Calculated properties

- sapphire (Al2O3), (O_i–Y_Al) defect complex, charge +2, spin 1, about C1 symmetry, nucleus: O with 1 O at 1.38 Å and 3 Al at 1.88 to 2.04 Å, 5.26 Å from the atom with the most spin: HSE06 net p-electron spin within the atom's projector augmented-wave sphere 0.037 electrons